{"formula": "Co₃Pt₃Ni(112̄0) slab", "sg": "R3m", "case": "6.6 Å thin film", "xc": "GAM", "remark": "doubtful: it includes the strain energy of another functional's geometry", "surface energy [J/m²]": 1.91}
{"formula": "Ga₄Al₂In₂Te₃SeS₄", "sg": "Cm", "xc": "GW (G0W0@PBEsol)", "theoretical band gap [eV]": 1.26}
{"formula": "GaAl4PAs4", "sg": "Imm2", "case": "(100) surface, 6.0 Å film", "xc": "HLE17", "ionization energy [eV]": 6.57}
{"formula": "AgZnPO4", "sg": "I-4", "case": "Si substituting for P, 1 in 5", "xc": "r2SCAN+rVV10", "substitution energy [eV]": 0.61}
{"formula": "IrIn2", "sg": "Fm-3m", "xc": "PET-OMat-S (machine-learned potential)", "lowest optical phonon at the zone centre (negative if imaginary) [cm⁻¹]": 128.4}
{"formula": "CuSiO₃", "sg": "Pmma", "case": "titanium-for-silicon substitution, with 25% titanium", "xc": "DFT-PBEsol", "remark": "not the ground state", "net spin moment of the cell [μB]": 4, "largest spin moment on one atom [μB]": 0.680}
{"formula": "LaYCu₂", "sg": "Fm3̄m", "xc": "PET-OMat-S (machine-learned potential)", "bulk modulus [GPa]": 60}
{"formula": "double perovskite Sr2AlTaO6", "sg": "Fm-3m", "case": "Se substituting for O, 1 in 24", "xc": "SCAN0", "theoretical widest gap near the Fermi level [eV]": 5.567, "theoretical gap between filled and empty levels [eV]": 5.567}
{"formula": "FePtCu(1 0 0) slab", "sg": "Imm2", "case": "6.7 Å thin film", "xc": "DFT-HSE06", "remark": "doubtful: it includes the strain energy of another functional's geometry", "surface energy [J/m²]": 1.80}
{"formula": "EuFeO₃(1 0 0) slab", "sg": "Pnma", "case": "5.3 Å thin film", "xc": "DFT-PBEsol", "remark": "not the ground state", "magnetic moment [μB per atom]": 2.00}
{"formula": "Na₂AgPbCl₆", "sg": "R3", "xc": "HSEsol", "density of states within about 0.4 eV of the Fermi level [states/eV per atom]": 0.204}
{"formula": "ScRhPt₂", "sg": "P4/mmm", "case": "neutral vacant platinum site, 32-atom supercell, referenced to the pure elements", "xc": "DFT-PBEsol", "formation energy [eV]": 2.68}
{"formula": "Mg4CdHgZn2Se8", "sg": "Pm", "xc": "MACE-MPA-0 (machine-learned potential)", "bulk modulus [GPa]": 46}
{"formula": "TlP₅", "sg": "Pmc2₁", "case": "selenium-for-phosphorus substitution (site 4 of 8), 1 out of 20", "xc": "DFT-PBEsol", "substitution energy [eV]": 0.21}
{"formula": "WVO₄", "sg": "I4₁md", "xc": "r2SCAN+D3(BJ)", "density of states within about 0.4 eV of the Fermi level [states/eV per atom]": 0.351}
{"formula": "WRh(1 1 0) slab", "sg": "P4/mmm", "case": "5.8 Å thin film", "xc": "DFT-r2SCAN", "mean distance to the nearest neighbour [Å]": 2.684, "distance between the film's outermost nuclei [Å]": 3.734, "shortest distance between two atoms [Å]": 2.677}
{"formula": "Nb₄CrN₅(1 1 0) slab", "sg": "I4/m", "case": "9.7 Å thin film", "xc": "DFT-HSE06", "magnetic moment [μB per atom]": 0.32}
{"formula": "Zn₂Si", "sg": "Fm3̄m", "xc": "rSCAN", "density of states within about 0.4 eV of the Fermi level [states/eV per atom]": 0.224}
{"formula": "Zr₂Ag₂In₃Sn", "sg": "Fmmm", "xc": "r2SCAN+rVV10", "volume [Å³ per atom]": 20.5}
{"formula": "KMnF₄(0 1 0) slab", "sg": "P2₁/c", "case": "3.8 Å thin film", "xc": "DFT-PBEsol", "magnetic moment [μB per atom]": 0.67}
{"formula": "Sc₄Ru₃Co(1 0 0) slab", "sg": "I4/mmm", "case": "6.7 Å thin film", "xc": "SevenNet-0 (machine-learned potential)", "surface energy [J/m²]": 1.76}
{"formula": "Zr₃TiRh₄(1 1 0) slab", "sg": "P4/mmm", "case": "11.0 Å thin film", "xc": "DFT-r2SCAN", "work function [eV]": 4.00}
{"formula": "Cr₂RhN", "sg": "P6̄m2", "case": "neutral vacant nitrogen site, 36-atom supercell, referenced to the pure elements", "xc": "r2SCAN+rVV10", "formation energy [eV]": 3.09}
{"formula": "CdIn2O4", "sg": "I41/amd", "case": "Co substituting for Cd, 1 in 4", "xc": "DFT-HSE06", "theoretical gap between filled and empty levels [eV]": 1.879, "net spin moment of the cell [μB]": 3, "largest spin moment on one atom [μB]": 2.675}
{"formula": "Ir₄Ni₅(1 1 0) slab", "sg": "I4/mmm", "case": "16.5 Å thin film", "xc": "DFT-PBEsol", "work function [eV]": 5.31}
{"formula": "ScPdCuSn", "sg": "F4̄3m", "case": "aluminum-for-tin substitution, 1 out of 8", "xc": "DFT-HSE06", "remark": "doubtful: it includes the strain energy of another functional's geometry", "substitution energy [eV]": 0.03}
{"formula": "Ga₂SeS", "sg": "Pmn2₁", "case": "nanosheet, 1L", "xc": "HSE06+D3", "mean distance to the nearest neighbour [Å]": 2.364, "height between the outermost atoms [Å]": 4.855, "lattice constant a [Å]": 3.671, "lattice constant b [Å]": 6.353}
{"formula": "AgHgPS₄", "sg": "Pc", "case": "neutral vacant phosphorus site, 28-atom supercell, referenced to the pure elements", "xc": "DFT-HSE06", "remark": "doubtful: it includes the strain energy of another functional's geometry", "formation energy [eV]": 3.81}
{"formula": "In₃GaAl₂N₆", "sg": "R3", "xc": "DFT-HSE06", "lattice constant a [Å]": 5.757, "lattice constant c [Å]": 16.34}
{"formula": "CrZr₂TaC₄", "sg": "Cmmm", "case": "neutral vacant chromium site, 32-atom supercell", "xc": "DFT-PBEsol", "density of states within about 0.4 eV of the Fermi level [states/eV per atom]": 0.314, "spin polarisation near the Fermi level [%]": 17.25, "net spin moment of the cell [μB]": 3.153, "largest spin moment on one atom [μB]": 1.598}
{"formula": "FrK₂CrO₄", "sg": "I4̄2m", "xc": "r2SCAN+rVV10", "largest spin moment on one atom [μB]": 0.806}
{"formula": "W₂SSe₃", "sg": "P3m1", "case": "molybdenum-for-tungsten substitution (site 4 of 4), 1 out of 12", "xc": "GFN1-xTB (tight binding)", "remark": "doubtful: it relaxed to a cell whose proportions differ from the given one's by over 8%", "theoretical widest gap near the Fermi level [eV]": 1.107, "theoretical gap between filled and empty levels [eV]": 1.107}